First-principles data

| Compound | Space group | System | Theory | Remark | Result | measured |
|---|---|---|---|---|---|---|
| ordered Ta0.25Nb0.75P | C2 | +2.25% uniaxial deformation along [100] | WC | - | mean atomic volume 16 Å^3/atom | - |
| YAl3 (yttrium trialuminide) | Fm-3m | - | r²SCAN | without LO-TO splitting | highest-frequency Γ mode without LO–TO splitting 260 cm⁻¹ | - |
| KNbO3 (potassium metaniobate) | P4mm | biaxial ε∥ = +2.25%, (001) plane | LDA | - | lowest zone-center optical phonon frequency (negative if imaginary) -248.1 cm⁻¹; average high-frequency dielectric constant 6.443; direction-averaged n(0) 2.538 | unstrained KNbO3 (Amm2): electronic permittivity = 4.69, refractive index = 2.33 (at 633 nm) |
| ordered W0.5Mo0.5Ge0.5Si1.5 | Pm | biaxial ε∥ = -1%, (001) plane | PBEsol | - | lattice parameter a 6.389 Å; unit-cell parameter b 3.192 Å; unit-cell parameter c 7.946 Å; density 8.949 g/cm3; mean distance to the closest neighbouring atom 2.588 Å; shortest W nearest-neighbour distance 2.577 Å | - |
| S | Pmma | - | PBE+D3(BJ) | - | computed E_gap 0.0 eV | S (Fddd): band gap = 2.5 eV |
| CO2 | P42/mnm | - | HSE06@PBE | - | computed E_gap 2.1 eV | - |
| Al6As6InP | Imm2 | cell parameters taken from GaAl6PAs6 | WC | - | computed direct band gap 1.191 eV | - |
| rutile (titanium(IV) oxide) | - | - | GW (G0W0@PBEsol) | - | computed E_gap 3.1 eV | band gap = 3.0 eV (rutile) |